{"formula": "gas-phase dissociative ionization e⁻ + Rh(MeCp)(CO) → Rh(MeCp)⁺ + CO + 2 e⁻", "xc": "PBE0-D3(BJ)//ωB97X-D3(BJ)", "remark": "not checked against measurements; a ground state's spin is unsure", "minimum energy thermochemically required for the reaction at 0 K [eV]": 8.38}
{"formula": "clean Mo(110) surface", "case": "reaction WF6 → WF5* + F*, 1.12 nm² cell, gas at 10 Pa", "xc": "transition-state theory on rev-vdW-DF2//r2SCAN+rVV10", "remark": "this method missed its lab check on sticking probabilities; a higher saddle may lie on the way; a lower path may exist; the adsorbed molecule has a nearly broken bond; the product can fall back, so it assumes a further step that takes 1 s", "log10 of the net rate per site in s⁻¹ at 150 °C, ignoring competing reactions": 3.1, "log10 of the net rate per site in s⁻¹ at 250 °C, ignoring competing reactions": 2.5, "log10 of the net rate per site in s⁻¹ at 350 °C, ignoring competing reactions": 2.1, "log10 of the net rate per site in s⁻¹ at 450 °C, ignoring competing reactions": 1.9}
{"formula": "the reaction RuO2* → RuO* + O* on Ru(10-15)", "xc": "optB88-vdW//rev-vdW-DF2", "remark": "the same calculation in rev-vdW-DF2 missed its lab check", "ETS − EIS, with the adsorbed reactant as initial state [eV]": 0.34, "apparent activation barrier, referenced to the gas-phase reactant [eV]": -6.09}
{"formula": "two-atom system of uncharged Na and La in free space", "case": "lowest electronic state found, head-on collision, by centre-of-mass energy", "xc": "scalar-relativistic PBE0", "remark": "not checked against measurements", "r_min(E = 1 eV) [Å]": 2.329, "r_min(E = 3 eV) [Å]": 2.043, "r_min(E = 10 eV) [Å]": 1.701, "r_min(E = 30 eV) [Å]": 1.371, "r_min(E = 100 eV) [Å]": 1.010, "r_min(E = 300 eV) [Å]": 0.762}